First-principles data

β-Si3N4 (P63/m), As_N, on the N site with 3 Si neighbours at a mean 1.73 Å, net spin 1 μB at charge +1 and 0 μB at charge 0, in a metastable form at charge 0 by DD-r2SCAN (remark: one charge is never the lowest (negative U); such values missed their lab check) -> Franck–Condon energy EFC in final charge state +1, from the ground-state geometry of initial charge state 0 0.78 eV, dimensionless Huang–Rhys coupling constant S for the defect relaxing in charge state +1 from its charge 0 geometry 10, energy of the effective phonon mode at charge +1, 1D configuration coordinate for the +1/0 transition 67 meV, Franck–Condon energy EFC in final charge state 0, from the ground-state geometry of initial charge state +1 0.83 eV, dimensionless Huang–Rhys coupling constant S for the defect relaxing in charge state 0 from its charge +1 geometry 11, energy of the effective phonon mode at charge 0, 1D configuration coordinate for the +1/0 transition 69 meV
monoclinic HfO2, H_i–Zr_Hf pair, net spin 0 μB at charge +1 and 1 μB at charge 0 by HSE06 hybrid DFT (remark: one charge is never the lowest (negative U); from an extrapolated curve; such values missed their lab check) -> Franck–Condon energy EFC in final charge state 0, from the ground-state geometry of initial charge state +1 0.77 eV, dimensionless Huang–Rhys coupling constant S for the defect relaxing in charge state 0 from its charge +1 geometry 17
α-quartz SiO2, V_O–Hf_Si pair, net spin 1 μB at charge +1 and 0 μB at charge 0 by HSE06 hybrid DFT (remark: one charge is never the lowest (negative U); such values missed their lab check) -> Franck–Condon energy EFC in final charge state +1, from the ground-state geometry of initial charge state 0 1.43 eV, dimensionless Huang–Rhys coupling constant S for the defect relaxing in charge state +1 from its charge 0 geometry 34, energy of the effective phonon mode at charge +1, 1D configuration coordinate for the +1/0 transition 35 meV, Franck–Condon energy EFC in final charge state 0, from the ground-state geometry of initial charge state +1 1.61 eV, dimensionless Huang–Rhys coupling constant S for the defect relaxing in charge state 0 from its charge +1 geometry 32, energy of the effective phonon mode at charge 0, 1D configuration coordinate for the +1/0 transition 43 meV
Si, Fe_i–Zn_Si pair, net spin 4 μB at charge 0 and 3 μB at charge -1 by HSE06 hybrid DFT (remark: such values missed their lab check) -> Franck–Condon energy EFC in final charge state 0, from the ground-state geometry of initial charge state -1 0.08 eV, dimensionless Huang–Rhys coupling constant S for the defect relaxing in charge state 0 from its charge -1 geometry 4.3, energy of the effective phonon mode at charge 0, 1D configuration coordinate for the 0/-1 transition 20 meV, Franck–Condon energy EFC in final charge state -1, from the ground-state geometry of initial charge state 0 0.09 eV, dimensionless Huang–Rhys coupling constant S for the defect relaxing in charge state -1 from its charge 0 geometry 4.4, energy of the effective phonon mode at charge -1, 1D configuration coordinate for the 0/-1 transition 21 meV